Crystal  Symmetry  System  Method  Remark  Result
TaVSb₂O₁₀  Cm, #8  -  PBEsol  -  mh* (harmonic average over directions) 2.079 mₑ
HfZrGe2O8  Pm  -  PBEsol  -  mh* (harmonic average over directions) 2.165 mₑ
ordered In₀.₂Al₀.₈P  R3m, #160  -  PBE+D3(BJ)  -  mh* (harmonic average over directions) 0.387 mₑ
SiC2O6  C222  -  r2SCAN  doubtful  mh* (harmonic average over directions) 2.401 mₑ
Sn₃SSe₅  Cm, #8  -  PBE+D3(BJ)  -  mh* (harmonic average over directions) 0.576 mₑ
Mg₂CdZnO₄  Cm, #8  -  WC  doubtful  mh* (harmonic average over directions) 0.713 mₑ
Cu₄InGaAl₂O₈  P2/m, #10  -  PBE  doubtful  mh* (harmonic average over directions) 3.766 mₑ
Hf₂TiSiO₈  Imm2, #44  -  PBE  -  mh* (harmonic average over directions) 1.822 mₑ
Mg₃ZnSn₂Ge₂N₈  P1, #1  -  PBE  -  mh* (harmonic average over directions) 0.510 mₑ; E_mix (ref. Zn₂SnGeN₄ and Mg₂SnGeN₄, both Pc) -3.399 meV atom⁻¹
SnGeSi2O8  P1  -  PW91  doubtful  mh* (harmonic average over directions) 2.091 mₑ
Sb₂Ge₃O₉  P6₃/m, #176  free-standing 2D crystal, 2-layer  r²SCAN+D3(BJ)  -  mh* (harmonic average over directions) 1.959 mₑ
Ca₄CTeI₂  C2/m, #12  -  PBE  -  mh* (harmonic average over directions) 1.895 mₑ; isotropic shear modulus μ (Hill approximation) 17.71 GPa; E_Hill 43.48 GPa; ν_VRH 0.227; longitudinal wave velocity of the polycrystalline aggregate 3.627 km s⁻¹